Sr2Pt4Al3Sn in P-4m2; r²SCAN; volume-normalised absorption cross-section of a small spherical particle in water over 400–700 nm 29 μm²/μm³; volume-normalised absorption cross-section of a small spherical particle in water over 700–1350 nm 4.8 μm²/μm³
Rh5Pt4Zn in Pmmm; r²SCAN; number of electrons in occupied 4d states per Rh atom 8.3; DOS-weighted average of E − EF over occupied Rh 4d states -2.69 eV; number of electrons in occupied 5d states per Pt atom 8.9; DOS-weighted average of E − EF over occupied Pt 5d states -3.84 eV; number of electrons in occupied 3d states per Zn atom 10; DOS-weighted average of E − EF over occupied Zn 3d states -7.23 eV
ordered Ta1.5Nb1.5Sn in Pmm2; r²SCAN; resistivity–mean free path product along the worst axis 13.0 ×10⁻¹⁶ Ω m²
SrAg4In2Al in R-3m; r²SCAN; average partial charge on strontium by Bader partitioning 1.40 e; average partial charge on silver by Bader partitioning -0.68 e; average partial charge on indium by Bader partitioning 0.11 e; average partial charge on aluminum by Bader partitioning 1.09 e
NbNiP8 in P-31c; r²SCAN; bulk elastic modulus 126 GPa
Cs2NaZrCl6 in Fm-3m; HSE06; largest absolute integrated magnetization in any Zr atomic sphere 0.56 μ_B
BiMn2PtO8 in Cmmm; r2SCAN+U; elastic tensor component C11 385 GPa; elastic tensor component C12 20.9 GPa; elastic tensor component C13 183 GPa; elastic tensor component C22 447 GPa; elastic tensor component C23 122 GPa; elastic tensor component C33 390 GPa
niocalite Ca7NbSi4O17F; r2SCAN shifted to the HSE06 gap; RI (long-wavelength limit) 1.71; ion-clamped dielectric constant 2.92; refractive index at a wavelength of 589 nm 1.73; birefringence in the long-wavelength limit 0.020; refractive-index anisotropy at 589 nm 0.023; Abbe value 53